According to r²SCAN+U, Li4CoAlO6 (C2) has a net spin moment of 0.0 μB per atom.
At the r²SCAN level, monoclinic TlCuF5 (C2/c) shows a net spin moment of 0.0 μB per atom.
At the r²SCAN level, orthorhombic Mn5Ru6Ge (Cmmm) shows a net spin moment of 1.3 μB per atom.
At the r²SCAN+rVV10 level, monoclinic Tl5NpS4 (C2/m) shows a net spin moment of 0.4 μB per atom.
According to r²SCAN+rVV10, monoclinic ordered Ta0.5Nb0.5S2 (Pm) has a net spin moment of 0.0 μB per atom.
According to r²SCAN, monoclinic Rb3Cu2InF9 (C2/m) has a net spin moment of 0.1 μB per atom.
According to r²SCAN+U, trigonal CaInNpCl6 (P-31c) has a net spin moment of 0.4 μB per atom.
According to r²SCAN+U, Fr2LiCeI6 (Fm-3m) has a net spin moment of 0.1 μB per atom.
According to r²SCAN, monoclinic Ta2VC3 (C2/m) has a net spin moment of 0.0 μB per atom.
At the r²SCAN+rVV10 level, monoclinic CuIn2Se2S2 (C2) shows a net spin moment of 0.1 μB per atom.
At the r²SCAN+U level, monoclinic Sr2Mn(PO4)(P2O7) (P2_1/c) shows a net spin moment of 0.2 μB per atom.
At the r²SCAN level, orthorhombic CsPdAlF6 (Pnma) shows a net spin moment of 0.0 μB per atom.
According to r²SCAN, monoclinic Ca4NiAg (C2/c) has a net spin moment of 0.0 μB per atom.
At the r²SCAN level, Sc3Nb (Pmm2) shows a net spin moment of 0.2 μB per atom.
According to r²SCAN, TlPuGeO5 (P-1) has a net spin moment of 0.4 μB per atom.
At the r²SCAN+U+rVV10 level, monoclinic C6H10BaNiO11 (Cc) shows a net spin moment of 0.1 μB per atom.